Calculated properties

the reaction CHCHC* → C2H2* + C* on Ni/Si-terminated NiSi(111)
functional: RPBE//rev-vdW-DF2
remark: not checked against measurements; the surface itself rearranges
reaction energy (each species adsorbed separately): 0.24 eV

a-InGaZnO4 slab with 6.9 surface OH per nm², MoO2Cl2 adsorbed on a full inhibitor layer of aniline (bound by aniline + OH* → C6H6N* + H2O; 4.3 per nm²), surface cell area 1.16 nm², p = 10 Pa
functional: transition-state theory on HSE06-D3(BJ)//r2SCAN+rVV10
remark: not checked against measurements; one patch of a glass that a learned potential made; the slab has a lower form; with estimated vibrations
log10 of the equilibrium fractional coverage by the intact molecule, ignoring reactions (400 °C): -7.9